crystal	symmetry	system	method	net magnetic moment of the vacancy supercell relative to the pristine supercell [μ_B]
Cd4BeTe5	I-4	neutral Cd vacancy	r²SCAN+rVV10	0.99
CuGa₃As₂Te₂	#115	neutral V_Ga defect	r²SCAN+rVV10	0.00
Hg₃ZnS₄	#215	neutral V_Zn defect	r²SCAN+rVV10	0.00
Y₂Mo₄O₁₅	#14	neutral V_Mo defect	DFT-r2SCAN	2
Mg₂Pt₃Ga	#166	neutral V_Pt defect	DFT-r2SCAN	0.00
CrTi2O5	P-1	neutral O vacancy	r²SCAN+U	0.00
HfZr₅N₅	#12	neutral V_N defect	DFT-r2SCAN	0.00
InAlS₃	#169	neutral V_Al defect	DFT-r2SCAN	1